First-principles data

r2SCAN+rVV10 gives I-4 ZnIn2Se4(100) on P4/nmm CaHI(001) a work of interfacial separation of 0.16 J m⁻², a shortest distance across the interface of 3.81 angstrom and an interface dipole (ID) of 0.00 eV.

r2SCAN+rVV10 gives the tetragonal Ta4N5(100)/α-GaGeTe(0001) interface (remark: this method failed a lab check: work of separation) a work of interfacial separation of 0.93 J m⁻².